Relaxed structures from a DFT study of an O vacancy near the interface of amorphous Hf0.5Zr0.5O2 on amorphous SiO2

They can include metastable forms and reference structures, such as a clean host or a free molecule. Learned potentials proposed many of the starting structures, and made any amorphous part.

A reaction's end (H2Hf20O149Si35Zr20), relaxed in HSE06:
226
Lattice="11 0 0 0 11 0 0 0 24.4819" pbc="T T T"
O 7.022 3.695 0.074
Hf 8.013 7.352 0.142
Si 7.98 2.385 0.2
Zr 3.27 10.758 0.27
O 0.716 8.702 0.449
O 1.169 3.273 0.559
Hf 4.297 7.596 0.932
O 7.015 1.275 0.955
O 9.286 2.815 1.093
Zr 10.602 4.667 1.177
O 6.216 7.986 1.209
O 1.566 0.254 1.292
Hf 10.771 10.302 1.269
O 9.036 8.74 1.38
O 8.686 5.889 1.541
Zr 7.274 10.097 1.495
O 3.961 0.876 1.905
O 9.053 0.163 1.979
O 3.392 9.263 1.951
Zr 2.204 2.11 2.088
O 0.64 5.902 2.325
O 4.215 3.373 2.511
O 3.431 6.699 2.516
Hf 5.667 1.945 2.694
O 0.223 9.092 2.945
O 5.85 10.781 2.941
O 0.211 1.57 2.995
O 7.378 3.015 3.015
Hf 9.26 1.915 3.112
O 9.816 4.151 3.24
Hf 7.883 4.991 3.257
Hf 1.687 7.661 3.321
O 7.546 9.1 3.291
O 1.643 3.549 3.435
Zr 9.356 8.249 3.404
Zr 3.738 10.47 3.568
Zr 3.983 5.035 3.692
O 5.958 5.493 3.695
O 2.549 1.018 3.959
O 8.213 0.594 4.366
Zr 0.388 5.019 4.373
O 8.369 6.656 4.367
O 10.958 7.138 4.467
O 5.313 1.646 4.615
O 2.748 8.784 4.59
O 2.207 5.999 4.664
Zr 6.724 10.07 4.866
Hf 1.118 2.017 4.998
O 10.002 2.367 5.207
O 9.26 9.081 5.297
O 4.726 10.146 5.275
O 3.893 3.879 5.361
O 7.654 4.434 5.461
O 6.181 8.156 5.543
O 0.293 0.192 5.642
O 4.469 6.31 5.672
Zr 6.535 6.209 5.79
O 1.278 3.885 5.865
Zr 9.226 0.374 6.097
O 10.189 5.331 6.067
Hf 4.443 2.148 6.331
Zr 9.847 7.348 6.274
Hf 4.175 8.373 6.274
O 2.418 1.592 6.647
Zr 9.076 3.659 6.612
Hf 2.786 5.166 6.637
O 7.331 10.662 6.7
O 8.09 6.787 7.135
O 8.43 1.848 7.208
O 0.508 8.105 7.165
Zr 0.919 10.169 7.199
O 5.957 2.874 7.474
O 2.82 9.64 7.477
O 4.874 0.573 7.633
O 3.279 6.947 7.668
O 9.891 10.311 7.754
O 3.472 3.675 7.944
O 1.266 5.563 8.046
O 5.116 8.716 8.031
O 0.095 3.065 8.145
O 5.89 5.756 8.106
Zr 6.803 0.976 8.264
O 8.862 4.279 8.53
Zr 1.901 2.258 8.558
O 0.935 0.463 8.718
Hf 1.663 7.475 8.824
Hf 7.834 6.062 9.043
Hf 5.272 3.94 9.138
Hf 4.092 10.323 9.092
Zr 10.895 4.666 9.311
O 9.826 6.527 9.345
Hf 4.866 7.291 9.464
O 3.308 1.236 9.62
O 6.138 10.446 9.633
O 8.48 1.083 9.666
O 0.441 8.942 9.716
O 3.19 8.446 9.79
Zr 10.149 10.779 9.767
O 6.126 2.235 9.94
O 6.887 7.569 9.906
O 6.946 4.612 10.223
O 3.989 5.594 10.239
H 4.055 3.338 10.432
O 1.508 3.559 10.434
O 1.12 6.286 10.524
Hf 8.048 2.882 10.594
O 9.081 9.266 10.737
O 9.898 3.72 10.944
Zr 10.44 7.668 11.016
Zr 7.069 9.363 11.054
O 10.791 0.937 11.175
O 3.971 10.663 11.347
O 5.097 8.376 11.397
Hf 3.982 1.806 11.525
Hf 2.567 5.173 11.665
Hf 0.296 2.633 11.952
O 8.93 6.653 11.953
O 7.295 10.888 12.239
H 3.521 3.606 12.321
Si 4.188 9.389 12.31
O 2.204 1.613 12.484
O 7.874 2.416 12.456
O 0.425 7.662 12.707
O 5.416 1.666 12.84
Si 6.956 1.223 13.071
O 0.969 4.359 13.086
O 7.252 8.22 13.078
O 2.866 8.896 13.095
O 3.397 6.074 13.204
Si 8.367 7.046 13.39
O 5.208 9.784 13.534
O 0.205 2.048 13.893
Si 1.63 1.321 14.004
O 7.665 5.851 14.209
Si 6.174 8.712 14.24
O 1.439 10.763 14.224
Si 0.059 7.454 14.258
O 9.463 7.752 14.357
O 9.554 4.122 14.455
Si 4.291 6.139 14.542
Si 2.167 9.369 14.488
O 7.332 0.959 14.628
Si 0.166 4.441 14.556
O 5.354 7.375 14.552
O 4.998 4.688 14.722
O 0.337 6.012 14.865
O 2.698 1.912 15.036
O 1.01 8.439 15.088
Si 8.317 4.798 15.259
O 7.071 9.422 15.375
O 3.288 9.495 15.637
O 7.146 3.828 15.836
Si 7.624 10.912 15.804
O 0.637 3.79 15.957
Si 5.535 3.915 16.046
O 3.507 6.391 15.951
O 4.893 2.445 16.261
O 9.174 10.974 16.296
Si 3.376 1.955 16.5
O 8.927 5.593 16.527
O 0.33 1.363 16.995
O 6.797 0.289 17.136
O 3.21 0.543 17.239
Si 3.371 9.956 17.174
Si 0.891 2.886 17.256
O 4.998 4.742 17.346
O 2.497 2.93 17.445
Si 4.275 6.199 17.372
Si 9.989 0.62 17.544
O 5.523 7.203 17.574
O 4.827 9.675 17.734
Si 8.955 5.712 18.124
O 2.387 9.097 18.118
Si 6.175 10.326 18.253
O 9.153 1.758 18.358
O 3.222 6.548 18.544
O 0.192 3.377 18.635
O 10.3 6.456 18.601
O 7.079 9.037 18.628
O 7.766 6.566 18.71
O 10.314 10.501 18.669
O 8.751 4.271 18.8
Si 6.525 7.524 18.793
Si 9.697 3.046 19.182
Si 2.621 7.913 19.205
O 5.947 0.194 19.578
O 1.232 7.569 19.87
Si 10.695 7.18 19.985
O 5.866 7.227 20.238
Si 9.868 10.152 20.191
O 9.882 8.546 20.316
O 3.597 8.439 20.402
O 8.393 10.7 20.548
Si 6.981 0.438 20.779
O 9.627 2.832 20.797
O 7.171 2.022 20.916
O 10.464 6.142 21.214
O 10.892 10.879 21.231
Si 4.674 7.581 21.259
Si 8.308 2.807 21.744
O 3.908 6.272 21.82
O 7.751 4.276 22.09
O 6.278 10.9 22.118
O 5.343 8.458 22.462
Si 0.421 0.323 22.687
O 0.999 1.857 22.684
O 1.027 7.498 22.681
O 5.17 4.223 22.799
Si 10.644 6.592 22.763
O 2.575 4.107 22.907
Si 3.85 5.144 22.997
O 1.716 10.274 23.015
O 8.504 2.037 23.174
Si 6.09 9.713 23.16
Si 6.667 4.613 23.252
O 9.4 7.457 23.252
Si 1.941 2.798 23.633
Si 1.572 8.68 23.599
O 6.79 6.143 23.651
O 10.761 5.375 23.837
O 10.43 0.031 23.897
O 7.473 9.339 23.916
O 3.141 8.623 24.011
O 3.056 1.798 24.263
O 3.906 5.931 24.4
O 5.234 10.274 24.432

A reaction's end (Hf20O149Si35Zr20), relaxed in HSE06:
224
Lattice="11 0 0 0 11 0 0 0 24.4819" pbc="T T T"
O 7.039 3.711 0.083
Si 7.991 2.396 0.208
Hf 8.019 7.365 0.159
Zr 3.298 10.77 0.268
O 0.746 8.724 0.484
O 1.191 3.29 0.573
Hf 4.309 7.602 0.936
O 7.026 1.282 0.953
O 9.297 2.821 1.107
Zr 10.608 4.664 1.178
O 6.224 8.004 1.224
O 1.596 0.261 1.303
Hf 10.793 10.332 1.307
O 9.037 8.753 1.392
Zr 7.276 10.111 1.493
O 8.694 5.894 1.551
O 3.979 0.888 1.913
O 3.423 9.277 1.932
O 9.051 0.167 1.992
Zr 2.218 2.114 2.099
O 0.646 5.897 2.325
O 4.209 3.375 2.541
O 3.429 6.705 2.513
Hf 5.669 1.954 2.743
O 0.207 1.534 2.993
O 7.384 3.019 3.02
O 0.218 9.099 2.966
O 5.857 10.803 2.956
Hf 9.264 1.914 3.122
O 9.817 4.149 3.247
Hf 7.89 4.991 3.259
Hf 1.668 7.644 3.311
O 7.543 9.115 3.298
O 1.621 3.531 3.446
Zr 9.348 8.262 3.413
Zr 3.731 10.469 3.557
Zr 3.987 5.052 3.704
O 5.964 5.499 3.685
O 2.551 1.02 3.963
O 8.208 0.598 4.379
Zr 0.385 5.006 4.38
O 8.363 6.659 4.375
O 10.944 7.127 4.463
O 2.748 8.776 4.563
O 5.331 1.681 4.67
O 2.2 5.998 4.659
Zr 6.716 10.079 4.872
Hf 1.13 2.008 5.019
O 10.007 2.356 5.211
O 9.261 9.086 5.314
O 4.721 10.146 5.255
O 3.905 3.895 5.38
O 7.643 4.427 5.469
O 6.175 8.159 5.529
O 4.467 6.315 5.644
O 0.302 0.185 5.679
Zr 6.528 6.21 5.775
O 1.28 3.888 5.865
Zr 9.23 0.373 6.1
O 10.18 5.317 6.072
Hf 4.154 8.373 6.228
Zr 9.833 7.326 6.271
Hf 4.455 2.189 6.397
Zr 9.069 3.642 6.621
Hf 2.776 5.167 6.639
O 2.435 1.63 6.66
O 7.323 10.661 6.722
O 8.072 6.775 7.124
O 8.412 1.837 7.206
O 0.488 8.071 7.171
Zr 0.89 10.123 7.227
O 2.814 9.666 7.427
O 4.887 0.544 7.595
O 5.941 2.849 7.64
O 3.238 6.977 7.606
O 9.862 10.337 7.785
O 3.455 3.689 7.968
O 5.112 8.736 7.988
O 0.057 3.051 8.107
O 1.258 5.534 8.052
O 5.855 5.777 8.12
Zr 6.787 0.955 8.259
O 8.827 4.256 8.537
Zr 1.871 2.255 8.579
O 0.951 0.444 8.726
Hf 1.665 7.437 8.84
Hf 7.802 6.033 9.017
Hf 4.057 10.316 9.044
Hf 5.136 3.977 9.297
Zr 10.855 4.647 9.302
O 9.797 6.503 9.336
Hf 4.901 7.322 9.401
O 3.359 1.263 9.573
O 6.106 10.454 9.648
O 8.422 1.129 9.704
O 3.196 8.451 9.748
O 0.433 8.938 9.672
Zr 10.141 10.797 9.778
O 6.926 7.584 9.875
O 3.941 5.64 10.105
O 5.927 2.235 10.169
O 6.898 4.608 10.237
O 1.403 3.553 10.384
O 1.128 6.262 10.519
Hf 7.99 2.901 10.651
O 9.083 9.28 10.73
O 9.838 3.704 10.967
Zr 10.433 7.663 10.986
O 10.877 0.95 11.14
Zr 7.07 9.362 11.056
O 5.127 8.344 11.347
O 3.909 10.608 11.327
Hf 4.204 1.745 11.43
Hf 2.653 4.987 11.517
Hf 0.271 2.648 11.985
O 8.973 6.646 11.996
O 7.306 10.891 12.239
Si 4.189 9.319 12.263
O 2.41 2.001 12.424
O 7.872 2.414 12.514
O 0.394 7.827 12.663
O 5.425 1.618 12.956
Si 6.977 1.198 13.121
O 0.993 4.357 13.092
O 3.53 5.812 13.084
O 7.267 8.209 13.078
O 2.945 8.689 13.082
Si 8.403 7.063 13.422
O 5.211 9.739 13.485
O 0.344 1.866 13.832
Si 1.889 1.461 13.906
O 2.089 10.891 14.016
Si 0.079 7.62 14.22
Si 6.157 8.666 14.225
O 7.722 5.877 14.276
O 9.647 4.181 14.4
O 9.476 7.816 14.382
Si 2.335 9.376 14.432
Si 0.241 4.596 14.546
Si 4.344 6.016 14.456
O 5.353 7.304 14.482
O 7.395 0.911 14.657
O 5.103 4.605 14.717
O 0.442 6.174 14.803
O 2.792 2.195 15.001
O 0.971 8.72 14.981
Si 8.401 4.782 15.265
O 7.027 9.382 15.388
O 3.385 9.311 15.659
O 3.489 6.278 15.828
Si 7.625 10.856 15.835
O 7.232 3.818 15.874
O 0.7 3.89 15.925
Si 5.613 3.909 16.088
O 4.936 2.463 16.394
O 9.167 10.928 16.355
Si 3.385 2.012 16.489
O 9.11 5.49 16.528
O 0.274 1.449 16.95
O 3.085 0.519 16.994
O 6.782 0.276 17.138
Si 3.34 9.948 17.141
Si 0.878 2.953 17.221
O 5.071 4.827 17.328
Si 4.209 6.21 17.285
O 2.479 2.918 17.481
O 5.326 7.354 17.536
Si 9.977 0.673 17.554
O 4.734 9.838 17.873
Si 8.924 5.735 18.102
O 2.338 9.091 18.074
Si 6.147 10.385 18.302
O 9.128 1.82 18.351
O 3.098 6.505 18.424
O 7.615 6.568 18.367
O 0.148 3.469 18.58
O 10.188 6.561 18.641
Si 6.428 7.542 18.703
O 7.001 9.056 18.654
O 10.356 10.593 18.703
O 8.709 4.346 18.883
Si 2.587 7.885 19.138
Si 9.677 3.108 19.178
O 5.984 0.289 19.606
O 1.215 7.575 19.86
Si 10.67 7.236 20.013
O 5.877 7.147 20.175
Si 9.897 10.222 20.215
O 3.618 8.376 20.303
O 9.894 8.618 20.353
O 8.42 10.77 20.553
Si 7.014 0.509 20.808
O 9.659 2.869 20.794
O 7.196 2.092 20.95
O 10.451 6.184 21.231
Si 4.697 7.562 21.199
O 10.917 10.926 21.263
Si 8.354 2.858 21.763
O 3.93 6.28 21.816
O 7.805 4.328 22.123
O 6.321 10.948 22.141
O 5.37 8.497 22.361
Si 0.442 0.349 22.723
O 1.017 1.881 22.71
O 1.033 7.52 22.701
O 5.201 4.236 22.792
Si 10.652 6.611 22.783
O 2.601 4.119 22.912
Si 3.878 5.154 22.995
O 1.734 10.292 23.041
Si 6.108 9.72 23.129
O 8.545 2.072 23.184
Si 6.689 4.636 23.264
O 9.414 7.473 23.282
Si 1.967 2.819 23.649
Si 1.588 8.694 23.623
O 6.785 6.167 23.669
O 10.772 5.38 23.841
O 10.45 0.051 23.931
O 7.476 9.332 23.906
O 3.164 8.624 24.003
O 3.079 1.816 24.276
O 3.93 5.937 24.399
O 5.244 10.267 24.405

A reaction's end (H2Hf20O149Si35Zr20), relaxed in r2SCAN:
226
Lattice="11 0 0 0 11 0 0 0 24.4819" pbc="T T T"
O 7.052 3.731 0.079
Hf 8.021 7.365 0.135
Si 7.998 2.407 0.201
Zr 3.277 10.764 0.26
O 0.739 8.708 0.452
O 1.198 3.298 0.551
O 7.022 1.292 0.937
Hf 4.303 7.599 0.935
O 9.307 2.825 1.099
Zr 10.621 4.675 1.179
O 6.223 7.986 1.209
O 1.569 0.277 1.281
Hf 10.78 10.314 1.266
O 9.059 8.76 1.356
O 8.687 5.918 1.543
Zr 7.279 10.111 1.476
O 3.979 0.873 1.895
O 9.067 0.183 1.981
O 3.367 9.253 1.959
Zr 2.236 2.139 2.081
O 0.637 5.945 2.324
O 4.224 3.359 2.483
O 3.429 6.706 2.516
Hf 5.686 1.946 2.697
O 0.232 9.12 2.949
O 5.859 10.786 2.941
O 0.233 1.614 2.994
O 7.391 3.021 3.008
Hf 9.273 1.933 3.117
O 9.82 4.169 3.244
Hf 7.876 5.004 3.25
Hf 1.695 7.688 3.316
O 7.545 9.086 3.266
O 1.691 3.603 3.43
Zr 9.361 8.237 3.378
Zr 3.743 10.475 3.573
Zr 3.954 5.022 3.678
O 5.948 5.478 3.682
O 2.567 1.041 3.959
O 8.208 0.608 4.358
Zr 0.377 5.049 4.392
O 8.373 6.648 4.371
O 10.96 7.167 4.482
O 5.331 1.663 4.623
O 2.739 8.799 4.615
O 2.201 6.022 4.676
Zr 6.738 10.058 4.862
Hf 1.129 2.033 4.994
O 10.013 2.373 5.202
O 9.226 9.105 5.279
O 4.735 10.158 5.29
O 3.896 3.877 5.362
O 7.657 4.421 5.463
O 6.18 8.145 5.529
O 0.306 0.191 5.609
O 4.456 6.314 5.671
Zr 6.524 6.185 5.801
O 1.278 3.894 5.873
Zr 9.238 0.365 6.083
O 10.188 5.358 6.105
Hf 4.449 2.151 6.34
Zr 9.835 7.384 6.294
Hf 4.183 8.373 6.274
O 2.423 1.587 6.636
Zr 9.089 3.652 6.631
Hf 2.789 5.179 6.639
O 7.321 10.655 6.716
O 8.072 6.807 7.143
O 8.444 1.832 7.216
O 0.537 8.095 7.163
Zr 0.942 10.168 7.175
O 5.968 2.874 7.509
O 2.842 9.651 7.482
O 4.872 0.571 7.634
O 3.282 6.956 7.676
O 9.883 10.256 7.728
O 3.474 3.674 7.926
O 5.136 8.709 8.029
O 0.057 3.073 8.111
O 1.279 5.551 8.068
O 5.881 5.755 8.094
Zr 6.803 0.968 8.265
Zr 1.889 2.272 8.557
O 8.825 4.264 8.556
O 0.893 0.484 8.679
Hf 1.665 7.471 8.837
Hf 7.821 6.062 9.038
Hf 4.094 10.319 9.097
Hf 5.241 3.946 9.157
Zr 10.871 4.663 9.313
O 9.813 6.532 9.336
Hf 4.872 7.293 9.464
O 3.271 1.195 9.598
O 6.141 10.443 9.644
O 8.456 1.113 9.687
O 0.446 8.952 9.71
Zr 10.132 10.774 9.743
O 3.193 8.447 9.798
O 6.893 7.563 9.922
O 6.03 2.233 10.031
O 6.916 4.621 10.239
O 3.991 5.585 10.215
H 3.936 3.319 10.341
O 1.482 3.552 10.411
O 1.12 6.292 10.548
Hf 8.015 2.902 10.623
O 9.069 9.264 10.732
O 9.875 3.708 10.962
Zr 10.44 7.678 11.023
Zr 7.064 9.366 11.086
O 10.809 0.91 11.162
O 3.991 10.659 11.343
O 5.099 8.351 11.406
Hf 4.04 1.813 11.476
Hf 2.572 5.143 11.646
Hf 0.288 2.608 11.945
O 8.955 6.654 12.008
H 3.605 3.611 12.281
Si 4.196 9.381 12.307
O 7.324 10.911 12.254
O 2.239 1.638 12.433
O 7.85 2.448 12.491
O 0.416 7.781 12.716
O 5.402 1.651 12.873
Si 6.948 1.232 13.097
O 1.002 4.35 13.06
O 7.262 8.231 13.119
O 2.886 8.868 13.096
O 3.405 6.067 13.165
Si 8.387 7.068 13.442
O 5.223 9.791 13.525
O 0.231 1.995 13.864
Si 1.705 1.363 13.971
O 7.685 5.883 14.279
Si 0.073 7.522 14.267
Si 6.162 8.715 14.269
O 1.624 10.813 14.285
O 9.581 4.131 14.363
O 9.475 7.794 14.41
Si 0.187 4.484 14.517
Si 4.283 6.126 14.516
Si 2.242 9.363 14.51
O 5.339 7.372 14.559
O 7.316 0.968 14.656
O 5.014 4.684 14.701
O 0.37 6.055 14.807
O 2.733 2.08 14.972
O 1.03 8.495 15.107
Si 8.362 4.762 15.244
O 7.034 9.433 15.425
O 3.389 9.395 15.647
O 7.167 3.818 15.828
Si 7.609 10.926 15.837
O 0.643 3.82 15.914
O 3.445 6.353 15.901
Si 5.554 3.937 16.043
O 4.899 2.475 16.304
O 9.167 10.992 16.308
Si 3.361 2.004 16.459
O 9.084 5.441 16.52
O 0.306 1.411 16.995
O 3.107 0.547 17.081
O 6.81 0.333 17.178
Si 0.876 2.935 17.233
Si 3.362 9.97 17.155
O 5.035 4.821 17.321
Si 4.196 6.22 17.338
O 2.484 2.955 17.439
Si 9.971 0.666 17.553
O 5.33 7.349 17.572
O 4.78 9.825 17.831
Si 8.927 5.72 18.092
O 2.368 9.093 18.078
Si 6.17 10.396 18.308
O 9.134 1.819 18.358
O 7.628 6.569 18.376
O 3.104 6.5 18.501
O 0.159 3.467 18.593
O 10.206 6.548 18.608
Si 6.45 7.554 18.719
O 7.036 9.066 18.651
O 10.289 10.545 18.682
O 8.714 4.345 18.904
Si 9.687 3.105 19.189
Si 2.586 7.904 19.167
O 5.958 0.266 19.633
O 1.192 7.63 19.864
Si 10.656 7.23 19.993
O 5.894 7.173 20.195
Si 9.857 10.195 20.209
O 3.616 8.405 20.33
O 9.839 8.588 20.351
O 8.394 10.76 20.588
Si 6.992 0.516 20.829
O 9.674 2.856 20.804
O 7.194 2.101 20.936
O 10.452 6.161 21.203
Si 4.702 7.579 21.211
O 10.91 10.908 21.226
Si 8.357 2.858 21.757
O 3.933 6.291 21.82
O 7.814 4.333 22.112
O 6.292 10.991 22.179
O 5.368 8.515 22.375
Si 0.43 0.336 22.69
O 1.006 1.872 22.689
O 1.046 7.492 22.675
O 5.201 4.232 22.786
Si 10.654 6.593 22.757
O 2.596 4.121 22.887
Si 3.877 5.153 22.99
O 1.725 10.279 23.01
Si 6.101 9.736 23.145
O 8.543 2.066 23.177
Si 6.692 4.645 23.25
O 9.42 7.468 23.257
Si 1.964 2.815 23.622
O 6.779 6.184 23.633
Si 1.59 8.677 23.594
O 10.768 5.364 23.818
O 10.428 0.036 23.892
O 7.487 9.342 23.89
O 3.167 8.616 23.989
O 3.085 1.813 24.243
O 3.925 5.927 24.405
O 5.25 10.25 24.448

A reaction's end (H2Hf20O149Si35Zr20), relaxed in r2SCAN:
226
Lattice="11 0 0 0 11 0 0 0 24.4819" pbc="T T T"
O 7.058 3.722 0.078
Hf 8.021 7.362 0.147
Si 8.003 2.397 0.202
Zr 3.292 10.764 0.267
O 0.755 8.703 0.483
O 1.205 3.3 0.572
O 7.031 1.282 0.94
Hf 4.307 7.593 0.943
O 9.311 2.814 1.104
Zr 10.615 4.666 1.183
O 6.225 7.989 1.22
O 1.581 0.269 1.303
Hf 10.79 10.315 1.298
O 9.055 8.752 1.375
O 8.684 5.898 1.539
Zr 7.28 10.111 1.481
O 3.984 0.874 1.91
O 3.393 9.258 1.946
O 9.068 0.172 2.001
Zr 2.236 2.133 2.101
O 0.63 5.934 2.333
O 4.218 3.351 2.51
O 3.418 6.701 2.518
Hf 5.685 1.943 2.738
O 0.231 1.59 3.011
O 7.393 3.014 3.01
O 0.227 9.114 2.976
O 5.86 10.795 2.955
Hf 9.276 1.925 3.127
Hf 7.872 4.996 3.245
O 9.814 4.157 3.25
Hf 1.676 7.662 3.318
O 7.541 9.095 3.283
O 1.68 3.59 3.448
Zr 9.351 8.244 3.404
Zr 3.732 10.469 3.571
Zr 3.948 5.022 3.69
O 5.944 5.474 3.669
O 2.569 1.04 3.98
O 8.206 0.607 4.375
Zr 0.365 5.029 4.402
O 8.362 6.641 4.37
O 10.945 7.149 4.494
O 2.744 8.784 4.594
O 5.349 1.684 4.67
O 2.187 6.017 4.677
Zr 6.729 10.067 4.874
Hf 1.139 2.024 5.03
O 10.013 2.366 5.215
O 9.229 9.101 5.312
O 4.728 10.162 5.28
O 3.901 3.883 5.385
O 7.634 4.407 5.465
O 6.171 8.147 5.52
O 4.449 6.315 5.646
O 0.314 0.186 5.657
Zr 6.51 6.183 5.786
O 1.276 3.897 5.879
Zr 9.242 0.358 6.095
O 10.174 5.334 6.119
Hf 4.166 8.377 6.242
Zr 9.83 7.356 6.309
Hf 4.457 2.173 6.396
Zr 9.062 3.634 6.635
Hf 2.779 5.18 6.64
O 2.432 1.618 6.673
O 7.32 10.644 6.74
O 8.051 6.784 7.13
O 8.42 1.82 7.214
O 0.517 8.085 7.178
Zr 0.924 10.15 7.229
O 2.841 9.674 7.443
O 4.885 0.541 7.614
O 5.944 2.85 7.637
O 3.254 6.983 7.625
O 9.869 10.313 7.784
O 3.454 3.693 7.958
O 5.136 8.741 8
O 0.036 3.048 8.096
O 1.272 5.533 8.068
O 5.848 5.774 8.102
Zr 6.795 0.947 8.266
Zr 1.889 2.277 8.615
O 8.786 4.23 8.572
O 0.939 0.466 8.738
Hf 1.671 7.446 8.845
Hf 7.789 6.034 9.019
Hf 4.066 10.316 9.076
Hf 5.111 3.975 9.283
Zr 10.831 4.641 9.291
O 9.795 6.517 9.299
Hf 4.899 7.317 9.403
O 3.351 1.241 9.586
O 8.424 1.155 9.724
O 0.451 8.948 9.687
O 6.112 10.47 9.696
O 3.194 8.457 9.759
Zr 10.135 10.805 9.784
O 6.929 7.577 9.888
O 3.922 5.65 10.109
O 5.911 2.261 10.197
O 6.859 4.636 10.264
O 1.363 3.563 10.396
O 1.133 6.268 10.537
Hf 7.969 2.931 10.66
O 9.077 9.253 10.699
O 9.813 3.728 10.998
Zr 10.431 7.663 10.983
Zr 7.071 9.346 11.094
O 10.892 0.95 11.164
O 5.113 8.326 11.341
O 3.905 10.617 11.338
Hf 4.224 1.756 11.45
Hf 2.594 5.011 11.502
Hf 0.243 2.661 11.998
O 8.984 6.611 12.001
H 4.635 3.725 12.192
Si 4.189 9.315 12.259
O 7.51 10.839 12.286
O 2.424 2.058 12.422
O 7.818 2.426 12.524
O 0.393 7.844 12.669
H 4.896 3.369 12.842
O 5.459 1.353 12.961
Si 7.037 1.124 13.133
O 0.994 4.38 13.087
O 3.509 5.823 13.088
O 7.261 8.161 13.088
O 2.944 8.688 13.08
Si 8.41 7.031 13.428
O 5.248 9.71 13.459
O 0.359 1.879 13.847
Si 1.911 1.487 13.9
O 2.122 10.914 14.002
Si 0.081 7.633 14.228
Si 6.163 8.64 14.24
O 7.717 5.852 14.288
O 9.659 4.171 14.386
O 9.472 7.801 14.392
Si 2.339 9.391 14.424
Si 0.25 4.609 14.547
Si 4.314 6.015 14.467
O 5.341 7.29 14.518
O 7.452 0.906 14.684
O 5.086 4.6 14.734
O 0.454 6.186 14.815
O 2.822 2.223 14.992
O 0.968 8.748 14.982
Si 8.411 4.755 15.267
O 7.032 9.367 15.401
O 3.404 9.305 15.639
O 3.453 6.263 15.84
O 7.233 3.802 15.883
O 0.715 3.894 15.92
Si 7.658 10.834 15.851
Si 5.615 3.905 16.106
O 4.952 2.45 16.411
O 9.206 10.887 16.363
Si 3.393 2.011 16.488
O 9.142 5.448 16.528
O 3.069 0.513 16.969
O 0.29 1.447 16.951
Si 3.353 9.943 17.123
O 6.833 0.27 17.165
Si 0.887 2.957 17.22
O 5.067 4.83 17.34
Si 4.18 6.202 17.297
O 2.49 2.921 17.483
O 5.277 7.368 17.548
Si 9.997 0.66 17.558
O 4.751 9.862 17.848
Si 8.913 5.724 18.094
O 2.354 9.077 18.053
O 9.136 1.814 18.344
O 7.577 6.542 18.293
Si 6.163 10.382 18.312
O 3.065 6.478 18.44
O 0.147 3.483 18.571
O 10.159 6.577 18.636
Si 6.412 7.526 18.693
O 6.999 9.037 18.667
O 10.369 10.584 18.715
O 8.7 4.345 18.9
Si 2.578 7.881 19.135
Si 9.68 3.105 19.175
O 5.975 0.278 19.622
O 1.194 7.61 19.854
Si 10.653 7.243 20.011
O 5.88 7.114 20.171
Si 9.889 10.219 20.223
O 3.624 8.371 20.289
O 9.862 8.613 20.37
O 8.415 10.78 20.558
Si 7.009 0.522 20.818
O 9.676 2.858 20.791
O 7.199 2.108 20.939
O 10.45 6.171 21.218
Si 4.702 7.559 21.193
O 10.919 10.922 21.263
Si 8.367 2.861 21.756
O 3.927 6.287 21.826
O 7.825 4.337 22.116
O 6.321 10.981 22.166
O 5.379 8.514 22.337
Si 0.435 0.342 22.727
O 1.005 1.878 22.718
O 1.044 7.503 22.688
O 5.209 4.232 22.783
Si 10.658 6.597 22.772
O 2.601 4.119 22.899
Si 3.883 5.149 22.996
O 1.73 10.283 23.041
Si 6.111 9.726 23.128
O 8.556 2.067 23.176
Si 6.7 4.642 23.253
O 9.424 7.469 23.276
Si 1.97 2.819 23.643
O 6.781 6.181 23.641
Si 1.597 8.677 23.617
O 10.777 5.361 23.825
O 10.432 0.035 23.926
O 7.487 9.329 23.891
O 3.177 8.607 23.99
O 3.091 1.814 24.26
O 3.936 5.919 24.412
O 5.254 10.251 24.424
